Simulation summary

binary-encounter-Bethe (BEB) theory on Hartree-Fock orbitals with an ωB97M-V threshold run on gaseous Si(iPr)F3, name: trifluoro(isopropyl)silane (remark: not checked against measurements) finished: maximum total electron ionization cross section σ_max = 12.2 Å², electron energy at the peak of the ionisation cross section = 92 eV
PBE0-D3(BJ)//ωB97X-D3(BJ) run on the gas-phase dissociative ionization e⁻ + Zn(NH2)2 → Zn(NH2)⁺ + NH2 + 2 e⁻ (remark: not checked against measurements) finished: thermodynamic threshold (T = 0 K) = 11.51 eV
RPBE//rev-vdW-DF2 run on Al(CH3)(a) → Al(a) + CH3(a) on the (111) face of Al3Sc exposing both Al and Sc (remark: this method puts whole depositions too far uphill) finished: energy change of the surface reaction, each species adsorbed on its own = 0.53 eV
r²SCAN+rVV10//rev-vdW-DF2 run on reaction Mo(N(CH3)2)(NH2)* → Mo(N(CH3)2)(NH)* + H* on Mo/N-terminated β-Mo2N(001) (remark: the same calculation in rev-vdW-DF2 missed its lab check) finished: forward barrier E_a,fwd, referenced to the adsorbed reactant = 1.25 eV
optB88-vdW//rev-vdW-DF2 run on reaction IrCp(CO)2(g) + 5 NH3(g) → Ir(s) + 5 HCN(g) + 2 CO(g) + 15/2 H2(g) (remark: this method missed its lab check, putting depositions too far uphill) finished: electronic energy of reaction = 10.62 eV, free energy of reaction, ΔG_r, at 200 °C and a partial pressure of 1 bar for each gas = 3.29 eV, free energy of reaction, ΔG_r, at 300 °C and a partial pressure of 1 bar for each gas = 2.14 eV, free energy of reaction, ΔG_r, at 400 °C and a partial pressure of 1 bar for each gas = 0.98 eV
r²SCAN+rVV10 run on H-saturated Si(100)-2×1 (two H per dimer, one on each Si), band of the Si-H stretch of SiH bonded to three Si (3 modes per cell) at the reacting site after the step Si-H* + SiCl4 → Si-SiCl3* + HCl, 1.2 nm² cell (remark: the product may have lower forms) finished: harmonic freq. (intensity-weighted avg.) = 2184 cm^-1, Morse-corrected vibrational frequency = 2105 cm^-1, ω_harm (D in place of H) = 1571 cm^-1
DFT-r2SCAN run on 4H-SiC [P63mc], F on C's site next to P on Si's site, 4H polytype, charge 0, on the Si site with 4 C at 1.89 to 1.90 Å and the C site with 4 Si at 1.89 Å (remark: such values missed their lab check) finished: initial-state C 1s core-level binding energy shift relative to the pristine crystal for an atom 2.9 Å from the defect center = 0.18 eV, initial-state C 1s core-level binding-energy shift relative to the perfect crystal (single atom 3.0 Å from the defect center, lower value of the 2 inequivalent sites at that distance) = -0.11 eV, initial-state C 1s core-level binding energy shift relative to the pristine crystal for an atom 3.0 Å from the defect center (higher value of 2 inequivalent site types at that distance) = 0.22 eV, initial-state C 1s core-level binding energy shift relative to the pristine crystal for an atom 3.2 Å from the defect center = 0.35 eV, initial-state Si 2p core-level binding energy shift relative to the pristine crystal for an atom 3.5 Å from the defect center = 0.06 eV, initial-state C 1s core-level binding energy shift relative to the pristine crystal for an atom 3.7 Å from the defect center = -0.07 eV
DD-r²SCAN run on InGaZnO4 (IGZO) [#10], missing In atom (v_In), with its cations ordered, on the In site with 6 O neighbours at a mean 2.19 Å, net spin 1 μB at charge 0 and 2 μB at charge -1, in a metastable form at charge 0 (remark: may be a broken-symmetry spin state; one charge is never the lowest (negative U); from an extrapolated curve; such barriers missed their lab check, and real ones can be far lower) finished: classical hole capture barrier at charge -1 from the configuration coordinate diagram = 0.00 eV, non-radiative hole-capture barrier by Marcus theory, starting from charge state -1 = 0.00 eV
ωB97X-D3(BJ) run on the gas-phase insertion Si(CH3)3(N(CH3)2) + SiF2 → CH3N(CH3)Si(CH3)2SiF2CH3 finished: Si–C interatomic distance for the bond that reacts in the first reactant = 1.87 Å, MBO of the reacting Si–C bond in reactant 1 = 1.13, q(Si) (Hirshfeld, reactant 1) = 0.41 e
DFT-HSE06 run on monoclinic hafnium dioxide, As atom occupying a Hf lattice site (As_Hf), charge 0, spin 1/2, about C1 symmetry, nucleus: O with 1 As at 1.81 Å and 2 Hf at 2.12 to 2.14 Å, 1.81 Å from the atom with the most spin (remark: this charge is never the stable one) finished: PAW-sphere p spin population of the atom = 0.044 electrons
r²SCAN with half a core hole run on amorphous In-Ga-Zn-O (In:Ga:Zn = 1:3:2), O atom (neighbours Ga at 1.85 Å (which has 4 O), Zn at 1.90 Å (4 O), Ga at 2.09 Å (5 O); 3.48 Å from the defect) at an O vacancy (charge +2; the missing O was bonded to 3 Ga; nearest metals Ga at 1.7 Å, Ga at 1.9 Å, Zn at 3.1 Å, Zn at 3.3 Å and Ga at 3.4 Å), 1 eV broadening, energy scale calibrated to ZnO's measured peak (remark: such values missed their lab check; a learned potential made the glass; includes a lasting rearrangement of the glass) finished: O K-edge onset energy (σ = 0.25 Mb) = 531.98 eV, normalized first moment of the O K-edge XAS spectrum over 528–548 eV = 538.96 eV, O K-edge XAS peak position (1st of 3 peaks) = 534.1 eV, position of the 2nd of 3 oxygen K-edge absorption peaks = 537.4 eV, oxygen K-edge NEXAFS peak position (3rd peak out of 3) = 542.4 eV
DFT-r2SCAN run on Al-for-Sc substitution at the CSL interface of Al3Sc(111) and WC-type TaN(0001) (N-terminated), substituting on the most compressed Sc site, one antisite atom per 0.87 nm², matched at 1:4 surface cells, rotated by 0°, TaN strained by -1.6% and -1.6% (remark: not checked against measurements; an idealized interface, with no sites tried inside the TaN) finished: E_seg vs. substitutional solute in bulk Al3Sc (E_seg < 0: segregation favored) = -1.06 eV